Calculated properties

r²SCAN predicts that lithium nitridoferrate(III) (Li$_{3}$FeN$_{2}$) [Pmna, no. 53] has a largest atomic magnetic moment of 3.15 μB, a J$_{s}$ of 0.00 T and a min(E$_{non}$-FM) − E$_{FM}$ of -650.1 meV per magnetic atom.